Calculated properties

Formula & Symmetry & Case & Functional & γ_surf [J/m2] \\
\hline
Rh2CoSn(100) surface & I4/mmm & 4.0 Å thick film & PBEsol+SOC & 1.9 \\